Computed values

r2SCAN gives Pd5Ag2Au2 (P-1) an elastic modulus c11 of 233 GPa, an elastic modulus c12 of 111 GPa, an elastic modulus c13 of 127 GPa, an elastic modulus c22 of 242 GPa, an elastic modulus c23 of 120 GPa and an elastic modulus c33 of 220 GPa.
r2SCAN + SOC gives BaCu2ZrS4 (I222) a spin-orbit-induced spin splitting in the valence band of 0.00 meV, a valence-band linear Rashba/Dresselhaus spin-splitting coefficient of 0.09 eV Å and a conduction-band spin splitting of 27 meV.
r2SCAN+rVV10 predicts that TlOBr (Pmmn) has an electron effective mass m* (in-plane) of 0.21 m0, a me* (DOS) of 0.21 m0, an effective density of states at the conduction band edge at 300 K of 2.4e+18 cm^-3, a gap to the next-higher conduction band of 2.31 eV, an effective mass of holes of 1.5 m0 and an in-plane hole effective mass of 1.1 m0.
r2SCAN+U predicts that ZnW2O6 (Cc) has a magnitude of the W spin magnetic moment with spin-orbit coupling of 0.38 μB and a net spin moment with SOC of 0.96 μB per formula unit.
r2SCAN gives ScFe6Sn6 (P6/mmm) a Sn 5p electron count per atom (filled states) of 3.0 and a band center ε_5p − EF of occupied Sn states of -3.88 eV.
r2SCAN+rVV10 shifted to the HSE06 gap predicts that RbIn2PuBr6 (P1) has an optical absorption edge at 1 μm⁻¹ (direct transitions only) of 3.38 eV, a theoretical offset of the absorption onset above the band gap of 0.53 eV, an optical absorption edge at 10 μm⁻¹ (direct transitions only) of 5.18 eV, an optical absorption coefficient for vertical transitions at a wavelength of 589 nm of 0.00 per μm and an ideal solar cell efficiency η (thickness L = 0.5 μm, direct absorption) of 2.1 %.
r2SCAN predicts that YCuSe2 (P21/c) has an electron mass 13° off the [101] direction of 0.24 m0, an electron effective mass along the b axis of 0.30 m0 and an electron mass 17° off the [10−1] direction of 1.2 m0.
r2SCAN + SOC predicts that NaRaIrH6 (F-43m) has a VB split-off energy of 0.45 eV, a spin-orbit-induced spin splitting in the valence band of 44 meV, a conduction-band spin splitting of 4 meV and a conduction band spin splitting parameter αc of 0.13 eV Å.
r2SCAN+rVV10 gives C10H18CoN2O8 (P21/c) an elastic modulus c44 of 9.4 GPa, an elastic modulus c55 of 12.9 GPa, an elastic modulus c66 of 9.3 GPa, an elastic modulus c15 of -1.6 GPa, an elastic modulus c25 of -2.5 GPa and an elastic modulus c35 of -13.1 GPa.
r2SCAN gives ordered CaIrIn0.5Al1.5 (Cm) an In-site Vzz of 9.56 ×10²¹ V/m², an electric field gradient asymmetry η at the indium nucleus of 0.36, a size of the In NMR quadrupolar coupling CQ of 178 MHz and a max. NQR freq. (In) of 29.4 MHz.
r2SCAN predicts that Y3InN2 (P63/mmc) has a plasma frequency of 3.88 eV, a r.m.s. Fermi speed of 5.75 ×10⁵ m/s, a resistivity–mean free path product (ρλ) of 19.6 ×10⁻¹⁶ Ω m², a lowest free-carrier plasma energy of 1.08 eV, a Drude plasma energy (maximum over directions) of 4.69 eV and a ρλ product along the best axis of 13.5 ×10⁻¹⁶ Ω m².
r2SCAN shifted to the HSE06 gap gives Na2YHgF8 (P-1) a 589 nm refractive index along an indicatrix axis inclined at 47° to b of 1.56, a refractive index at 589 nm at 37° to the c axis of 1.88 and a 589 nm refractive index along an indicatrix axis inclined at 44° to b of 2.12.